First-principles data

* Ag2CdIn2S5 in P21, monoclinic: DD-RSH-CAM with spin-orbit coupling computed excess of the least direct gap over the band gap by DD-RSH-CAM 0.00 eV